We ran r2SCAN on LiZnAs (space group P4/nmm) and found that its formation enthalpy is -0.6 eV/atom. When ordered CsGe₀.₅Si₀.₅ (space group P4̄2c, #112) is calculated with r2SCAN, the formation enthalpy is -0.2 eV/atom. When YAg₃PdO₄ (space group P1, #1) is calculated with r2SCAN, the formation enthalpy is -1.2 eV/atom. Experimentally, GeSe (Pnma) has a formation enthalpy of -50.3 kJ/mol (298.15 K). When rhombohedral GeSe is calculated with optB86b-vdW, the formation enthalpy is -0.3 eV/atom. We ran r²SCAN+rVV10 on K₅Ti₆Te₁₂ (space group Pm, #6) and found that its formation enthalpy is -1.0 eV/atom. When NiW₂O₇ (space group P1, #1) is calculated with r²SCAN+U+rVV10, the formation enthalpy is -1.9 eV/atom. We ran r2SCAN on YRhZn (space group Pnma, #62) and found that its formation enthalpy is -0.8 eV/atom. When Mn₉Ir₄Pd₇ (space group P4/m, #83) is calculated with r2SCAN, the formation enthalpy is -0.4 eV/atom. We ran r²SCAN+rVV10 on Zn₃O₂(CO₃) (space group C2, #5) and found that its formation enthalpy is -1.6 eV/atom. When Sr2AlSbO5 (space group Pc) is calculated with r2SCAN, the formation enthalpy is -2.8 eV/atom. When Cu2PtZrO5 (space group Pnma) is calculated with r2SCAN, the formation enthalpy is -1.6 eV/atom. When BNO₄ (space group P2₁/c, #14) is calculated with r²SCAN+rVV10, the formation enthalpy is -1.2 eV/atom. We ran r2SCAN on LaGa₃O₆ (space group I4₁/acd, #142) and found that its formation enthalpy is -2.4 eV/atom. We ran r²SCAN+U+rVV10 on NiSbO(PO₄) (space group P2₁2₁2₁, #19) and found that its formation enthalpy is -1.8 eV/atom. When RbPbCl₃ (space group Cm, #8) is calculated with r²SCAN+rVV10, the formation enthalpy is -1.7 eV/atom. We ran r2SCAN on CrSi₃ (space group C2/m, #12) and found that its formation enthalpy is -0.1 eV/atom. When AgBi₂GaO₅ (space group P1̄, #2) is calculated with r²SCAN+rVV10, the formation enthalpy is -1.3 eV/atom. We ran r²SCAN+U on FeSc4Br4F (space group P42/nnm) and found that its formation enthalpy is -1.6 eV/atom. When Y₂TiO₅ (space group P2₁/c, #14) is calculated with r2SCAN, the formation enthalpy is -3.7 eV/atom. We ran r²SCAN+U on TlFeO(CO₃) (space group Pnma, #62) and found that its formation enthalpy is -1.5 eV/atom. When RuNb2O5 (space group Cm) is calculated with r2SCAN, the formation enthalpy is -2.4 eV/atom. When HfFeNi4 (space group F-43m) is calculated with r2SCAN, the formation enthalpy is -0.3 eV/atom. We ran r²SCAN+rVV10 on MgNi₅As₄ (space group P3̄m1, #164) and found that its formation enthalpy is -0.2 eV/atom. We ran r2SCAN on KBaAlO₃ (space group Cc, #9) and found that its formation enthalpy is -2.7 eV/atom.